DFT results

## Pt2TaSSe5 (P3m1), neutral Se vacancy defect (Vac_{Se}) (site 5 of 5), 36-atom supercell, elemental reference states
PET-OMAD-S (machine-learned potential) results
remark: doubtful: it includes the strain energy of another functional's geometry
formation enthalpy: 1.8 eV

## WSiC2 (R3m), neutral C vacancy defect (Vac_{C}) (4-fold site), 28-atom supercell, elemental reference states
SevenNet-l3i5 (machine-learned potential) results
formation enthalpy: 0.7 eV

## Ga9NAs8 (P31m), neutral Ga vacancy defect (Vac_{Ga}) (site 2 of 4), 36-atom supercell, elemental reference states
MACE-MPA-0+D3(BJ) (machine-learned potential) results
formation enthalpy: 2.3 eV

## Si7CGe6 (R3), neutral F interstitial, 28-atom cell, from the pure elements
SOGGA results
remark: doubtful: it includes the strain energy of another functional's geometry
formation enthalpy: -1.9 eV

## ordered Mg0.4Cd0.6S (Imm2), neutral Cd vacancy defect (Vac_{Cd}) (site 1 of 2), 30-atom supercell, elemental reference states
PBEsol+D3(BJ) results
remark: doubtful: it includes the strain energy of another functional's geometry
formation enthalpy: 4.5 eV

## Na2TiF6 (disodium hexafluorotitanate) (P-31m), neutral Na self-interstitial (Na_{i}), 27-atom supercell, elemental reference states
r2SCAN results
formation enthalpy: -1.2 eV

## La-Pd-Cu compound La3PdCu3 (Imm2), neutral Cu vacancy defect (Vac_{Cu}) (next to 2 Cu), 35-atom supercell, elemental reference states
r2SCAN results
formation enthalpy: 0.8 eV

## ZnCu2SiSe2Te2 (Fmm2), neutral Zn vacancy defect (Vac_{Zn}), 32-atom supercell, elemental reference states
HSE06 results
remark: doubtful: it includes the strain energy of another functional's geometry
formation enthalpy: 1.9 eV

## InAl5Sb6 (Pm), neutral Sb vacancy (site 6 of 6), 48-atom cell, from the pure elements
r2SCAN results
formation enthalpy: 4.2 eV

## La8SiSb5 (I-4), neutral La interstitial, 28-atom cell, from the pure elements
HSE06 results
remark: doubtful: it includes the strain energy of another functional's geometry
formation enthalpy: 2.2 eV

## Hf2TiNi4Si4 (Immm), neutral Si vacancy (next to 2 Hf, 6 Ni and 1 Ti), 33-atom cell, from the pure elements
PET-OMat-S (machine-learned potential) results
formation enthalpy: 3.0 eV

## MnRh3Ga2 (P-3m1), neutral Mn-on-Rh antisite (next to 6 Ga and 2 Mn), 36-atom cell, from the pure elements
r2SCAN results
remark: doubtful: it includes the strain energy of another functional's geometry
formation enthalpy: 1.1 eV

## TiSn3S6Se2 (P-3m1), neutral Sn vacancy (next to 3 S and 3 Se), 36-atom cell, from the pure elements
HSE06+D3(BJ) results
remark: doubtful: it includes the strain energy of another functional's geometry
formation enthalpy: 2.2 eV

## W-Mo-Ru-Ir compound WMoRu4Ir2 (Amm2), neutral Ru-on-Ir antisite (Ru_{Ir}), 32-atom supercell, elemental reference states
r2SCAN-L results
remark: doubtful: it includes the strain energy of another functional's geometry
formation enthalpy: 0.5 eV

## lanthanum ruthenium iron silicide (La2RuFeSi4) (Amm2), neutral Ru-on-Fe antisite (Ru_{Fe}), 32-atom supercell, elemental reference states
OFR2 results
remark: doubtful: it includes the strain energy of another functional's geometry
formation enthalpy: -0.8 eV

## SnK2TeO6 (R3), neutral K vacancy defect (Vac_{K}) (site 2 of 2), 40-atom supercell, elemental reference states
PET-OMat-S (machine-learned potential) results
formation enthalpy: 3.6 eV

## Ru-Pt-Pd compound RuPt14Pd (P4/mmm), neutral Ru-on-Pt antisite (Ru_{Pt}) (site 2 of 5), 32-atom supercell, elemental reference states
r2SCAN results
formation enthalpy: 0.4 eV

## vanadium ruthenium silicide (V5RuSi2) (P-4m2), neutral vanadium vacancy defect (Va_{V}) (site 2 of 2), 32-atom supercell, elemental reference states
PET-OMat-S (machine-learned potential) results
formation enthalpy: 2.5 eV

## Ga2In3P2Sb3 (C2), neutral Ga vacancy defect (Vac_{Ga}), 30-atom supercell, elemental reference states
HSE06 results
remark: doubtful: it includes the strain energy of another functional's geometry
formation enthalpy: 3.5 eV

## Li3BaNb4O12 (Im-3), neutral Nb vacancy, 40-atom cell, from the pure elements
r2SCAN results
formation enthalpy: 12.8 eV

## ZrHf3S5Se3 (P3m1), neutral S-on-Se antisite (S_{Se}) (site 3 of 3), 36-atom supercell, elemental reference states
HSE06+D3(BJ) results
remark: doubtful: it includes the strain energy of another functional's geometry
formation enthalpy: -0.4 eV

## cesium lithium manganese hydride (Cs2LiMnH6) (P-3), neutral H self-interstitial (H_{i}), 30-atom supercell, elemental reference states
PBEsol results
formation enthalpy: -0.2 eV

## MoTa3S7Se (R3m), neutral N interstitial (N_{i}), 36-atom supercell, elemental reference states
rVV10 results
formation enthalpy: 1.5 eV

## Rh-Co-Zn-Al compound RhCoZnAl (F-43m), neutral Zn vacancy defect (Vac_{Zn}), 32-atom supercell, elemental reference states
SevenNet-l3i5 (machine-learned potential) results
formation enthalpy: 2.1 eV

## elpasolite BiNaCs2F6 (Fm-3m), neutral F vacancy defect (Vac_{F}), 30-atom supercell, elemental reference states
PBEsol results
formation enthalpy: 5.1 eV

## lithium titanium oxide (LiTi3O6) (R3), neutral Ti vacancy defect (Vac_{Ti}) (site 2 of 3), 40-atom supercell, elemental reference states
r2SCAN+rVV10 results
remark: doubtful: it includes the strain energy of another functional's geometry
formation enthalpy: 3.1 eV

## Ru-Pd-Ga compound RuPdGa2 (Fm-3m), neutral Ga-on-Ru antisite (Ga_{Ru}), 32-atom supercell, elemental reference states
HSE06 results
remark: doubtful: it includes the strain energy of another functional's geometry
formation enthalpy: 1.9 eV

## SnO2 (tin(IV) oxide) (Pnma), neutral H interstitial (H_{i}), 48-atom cell, O-rich growth conditions
PBEsol results
formation enthalpy: -0.7 eV

## cobalt aluminum germanide (Co2Al2Ge) (P-3m1), neutral Al-on-Ge antisite (Al_{Ge}), 30-atom supercell, elemental reference states
r2SCAN results
remark: doubtful: it includes the strain energy of another functional's geometry
formation enthalpy: -0.3 eV

## Y-Rh-In compound Y3Rh4In7 (P-1), neutral Rh vacancy defect (Vac_{Rh}) (9-fold site), 28-atom supercell, elemental reference states
PBEsol results
formation enthalpy: 0.9 eV

## zirconium oxide (Zr4O) (Pm-3m), neutral O vacancy defect (Vac_{O}), 40-atom cell, O-rich growth conditions
SCAN+rVV10 results
remark: doubtful: it includes the strain energy of another functional's geometry
formation enthalpy: 6.7 eV

## Al2GaP2As (Cm), neutral P vacancy defect (Vac_{P}) (next to 2 Al and 2 Ga), 36-atom supercell, elemental reference states
TM results
remark: doubtful: it includes the strain energy of another functional's geometry
formation enthalpy: 3.8 eV